Calculated properties

Formula & Symmetry & Functional & ε′(633 nm) & Imaginary part of the dielectric function at 633 nm \\
\hline
monoclinic Sr$_{2}$Pt$_{2}$Ge & C2/c, monoclinic & r2SCAN & 2.2 & 16 \\
orthorhombic Sc$_{6}$Pt$_{2}$Ga & Immm, orthorhombic & r2SCAN & -2.8 & 19 \\
hexagonal LuAgSi & P-62m, hexagonal & r2SCAN & 7.9 & 18 \\
orthorhombic Sr$_{2}$Pt$_{4}$Zn$_{5}$ & Fmmm, orthorhombic & r2SCAN & -6.9 & 15 \\
LaPd4In6 & P-6m2 & r2SCAN & -10 & 16 \\
BaPt2Zn & R-3m & r2SCAN & -0.54 & 8.2 \\
trigonal Ca$_{2}$RuZn$_{6}$ & P-3m1, trigonal & r2SCAN & -9.4 & 22 \\
Nb5Ga2As & I4/mcm & r2SCAN & 4.6 & 21 \\
D019 Mg$_{3}$Sn & - & r2SCAN & -27 & 29 \\
trigonal YbGa$_{2}$H$_{2}$ & P-3m1, trigonal & r2SCAN & 13 & 14 \\
rhombohedral BaCa$_{2}$LaIn$_{4}$ & R-3m, rhombohedral & r2SCAN & -8.0 & 21 \\
orthorhombic Mg$_{2}$InSn$_{3}$ & Cmmm, orthorhombic & r2SCAN & -30 & 21 \\
orthorhombic Y$_{2}$IrAuIn$_{4}$ & Amm2, orthorhombic & r2SCAN & -0.13 & 23 \\
tetragonal CaSc$_{3}$Pt$_{4}$ & P4/mmm, tetragonal & r2SCAN & -7.7 & 9.2 \\
tetragonal NaGaPo$_{2}$ & I4/mcm, tetragonal & r2SCAN+rVV10 & 16 & 13 \\
tetragonal Ca$_{4}$SiAs & P4/mmm, tetragonal & r2SCAN & 8.2 & 4.3 \\
hexagonal La$_{3}$Ir$_{2}$CuIn$_{3}$ & P-62m, hexagonal & r2SCAN & -4.3 & 20 \\
orthorhombic Ni$_{3}$Cu & Pmm2, orthorhombic & r2SCAN & -15 & 20 \\
tetragonal Sc$_{4}$Mg$_{5}$Zr & P4/mmm, tetragonal & r2SCAN & -2.8 & 21 \\
monoclinic ZnInGa$_{2}$ & P2$_{1}$/m, monoclinic & r2SCAN & -42 & 28 \\
orthorhombic Y$_{2}$Ir$_{3}$Al$_{9}$ & Cmcm, orthorhombic & r2SCAN & 14 & 14 \\
tetragonal Mg$_{2}$Pt$_{2}$In & P4/mbm, tetragonal & r2SCAN & -18 & 17 \\
monoclinic YZrTe$_{3}$ & C2/m, monoclinic & r2SCAN+rVV10 & 9.7 & 9.5 \\
Sc12Ni6Te & Im-3 & r2SCAN & 5.0 & 20 \\